Computed values

[r2SCAN] Ta2Mo5 in C2/m: average Ta-site bond length (8 nearest neighbors) = 2.782 Å